| formula | symmetry | case | method | remark | result |
|---|---|---|---|---|---|
| KRhTe₂ | P3̄m1 | (101̄0) slab, 17.7 Å thick film | HSE03+SOC | - | IP 3.91 eV |
| D019 Fe₃Ge | P6₃/mmc | Pb replacing Ge (PbGe), substitution level 1/6 | r²SCAN | - | ΔE_sub 1.79 eV |
| ZrIr₂Pd | P4/mmm | Hf replacing Zr (HfZr), substitution level 1/8 | HSE06 | - | ΔE_sub -0.14 eV |
| ordered Sr₀.₅Ca₀.₅NbO₃ | I4̄2m | Mg replacing Ca (MgCa), substitution level 1/4 | SG4 | doubtful: it includes the strain energy of another functional's geometry | ΔE_sub 2.29 eV |
| Ca₂CdSb₂ | Pnma | (0 1 0) slab, 9.2 Å thick film | AM05 | - | IP 3.80 eV |
| ZrPt2Se4Te2 | Cm | - | r2SCAN+rVV10+SOC | - | density of electronic states g(E) within roughly 0.2 eV on either side of the Fermi level 0.158 states/eV per atom |
| K4PdAs2 | R-3m | (11-20) surface, 8.3 Å film | r²SCAN | - | mean NN distance 2.880 Å; slab thickness d between the centres of the outermost atoms 5.431 Å; closest atom–atom distance 2.333 Å |
| Mo₂GaC MAX phase | P6₃/mmc | Cr replacing Ga (CrGa), substitution level 1/8 | r²SCAN | - | density of electronic states g(E) within roughly 0.4 eV on either side of the Fermi level 0.581 states/eV per atom; spin polarisation in the vicinity of the Fermi level 8.62 %; total spin moment m_s of the cell 3.529 μ_B; largest atomic spin magnetic moment 3.555 μ_B |